DFT results

1. sapphire (Al$_{2}$O$_{3}$), V$_\text{Al}$, charge +3, spin 2, about C1 symmetry, nucleus: Al with 6 O at 1.82 to 1.94 Å, 1.9 Å from the atom with the most spin: HSE06 (remark: a lower, rearranged state exists; the state is in doubt; the ground state is unsure; the isotropic part lacks core polarization) smallest-magnitude principal value of the ²⁷Al hyperfine tensor -8.52 MHz, intermediate-magnitude principal value of the ²⁷Al hyperfine tensor -8.86 MHz, principal ²⁷Al hyperfine coupling of largest magnitude -9.67 MHz